{"formula": "zinc-blende MgSe", "case": "Mo at the Mg position (Mo_Mg), on 1 of 27 sublattice sites", "xc": "DFT (r2SCAN)", "total spin magnetic moment of the cell [μ_B]": 4, "max. atomic spin moment ms [μ_B]": 2.913}
{"formula": "Mg1 O2", "sg": "No. 205", "case": "Na at the Mg position (Na_Mg), on 1 of 16 sublattice sites", "xc": "TASK", "total spin magnetic moment of the cell [μ_B]": 0.997, "max. atomic spin moment ms [μ_B]": 0.067}
{"formula": "Cu3 Ga4 In1 O8", "sg": "No. 25", "case": "neutral Ga vacancy (V_Ga) (site 1 of 2), calculated in a cell of 32 atoms", "xc": "DFT-PBEsol", "remark": "doubtful", "total spin magnetic moment of the cell [μ_B]": 0.241, "max. atomic spin moment ms [μ_B]": 0.040}
{"formula": "InGa2Al3P6", "sg": "P3m1", "case": "neutral Ga-on-P antisite (next to 4 Ga), 48-atom cell", "xc": "DFT-PBEsol", "remark": "doubtful", "total spin magnetic moment of the cell [μ_B]": 0.142, "max. atomic spin moment ms [μ_B]": 0.010}
{"formula": "Cd5 S3 Se3 Zn1", "sg": "No. 8", "case": "neutral Cd vacancy (V_Cd) (site 4 of 5), calculated in a cell of 24 atoms", "xc": "DFT (r2SCAN)", "remark": "doubtful: the moment doesn't fit the electron count, so bands are partly filled on this k-mesh", "total spin magnetic moment of the cell [μ_B]": 1.556, "max. atomic spin moment ms [μ_B]": 0.252}
{"formula": "InSb2O4Br", "sg": "P4/mmm", "case": "Se substituting for Br, 1 in 4", "xc": "r²SCAN+D3(BJ)-ATM", "remark": "doubtful", "total spin magnetic moment of the cell [μ_B]": 0.337, "max. atomic spin moment ms [μ_B]": 0.192}
{"formula": "C2 Ga1 Mn4 Zn1", "sg": "No. 187", "case": "neutral antisite Mn on the Ga sublattice (Mn_Ga), calculated in a cell of 32 atoms", "xc": "rev-vdW-DF2", "remark": "doubtful: the result may owe much to the strain of another method's geometry", "total spin magnetic moment of the cell [μ_B]": 35.2, "max. atomic spin moment ms [μ_B]": 3.428}
{"formula": "As2 In3 P1", "sg": "No. 6", "case": "Fe at the In position (Fe_In) (site 3 of 6), 8.33% Fe doping", "xc": "DFT (r2SCAN)", "total spin magnetic moment of the cell [μ_B]": 5, "max. atomic spin moment ms [μ_B]": 3.633}
{"formula": "Hf1 Pt3 Se8", "case": "Fe at the Pt position (Fe_Pt) (site 2 of 2) in a sheet, on 1 of 9 sublattice sites", "xc": "DFT-PBEsol", "remark": "doubtful: the moment doesn't fit the electron count, so bands are partly filled on this k-mesh", "total spin magnetic moment of the cell [μ_B]": 1.703, "max. atomic spin moment ms [μ_B]": 1.412}
{"formula": "ordered In₀.₂₅Al₀.₇₅As", "sg": "No. 156", "case": "neutral As vacancy (V_As) (site 2 of 4), calculated in a cell of 32 atoms", "xc": "DFT-PBEsol", "remark": "doubtful: the moment doesn't fit the electron count, so bands are partly filled on this k-mesh", "total spin magnetic moment of the cell [μ_B]": 0.779, "max. atomic spin moment ms [μ_B]": 0.039}
{"formula": "Cr1 In2 O8 Te1", "sg": "No. 65", "case": "F at the O position (F_O) (next to 1 Cr), on 1 of 16 sublattice sites", "xc": "r²SCAN+rVV10", "total spin magnetic moment of the cell [μ_B]": 5, "max. atomic spin moment ms [μ_B]": 2.469}
{"formula": "In1 S3 Si1", "sg": "No. 162", "case": "Al at the Si position (Al_Si), on 1 of 6 sublattice sites", "xc": "rSCAN", "total spin magnetic moment of the cell [μ_B]": 1, "max. atomic spin moment ms [μ_B]": 0.141}
{"formula": "CuF3", "case": "neutral F vacancy in a sheet, 32-atom cell", "xc": "rMS-RPBEl", "total spin magnetic moment of the cell [μ_B]": 15, "max. atomic spin moment ms [μ_B]": 1.127}
{"formula": "Ca2CoPt3Si4", "sg": "P-4m2", "case": "neutral Co-on-Pt antisite (5-fold site), 30-atom cell", "xc": "SOGGA", "remark": "doubtful", "total spin magnetic moment of the cell [μ_B]": 1.697}
{"formula": "Gd1 K1 O3 Pd1", "sg": "No. 12", "case": "neutral Pd self-interstitial (Pdᵢ), calculated in a cell of 36 atoms", "xc": "DFT-PBEsol", "total spin magnetic moment of the cell [μ_B]": 42, "max. atomic spin moment ms [μ_B]": 6.843}
{"formula": "ilmenite-type MgGeO₃", "sg": "No. 148", "case": "W at the Mg position (W_Mg), on 1 of 8 sublattice sites", "xc": "DFT-PBEsol", "remark": "doubtful: the moment doesn't fit the electron count, so bands are partly filled on this k-mesh", "total spin magnetic moment of the cell [μ_B]": 2.518, "max. atomic spin moment ms [μ_B]": 1.868}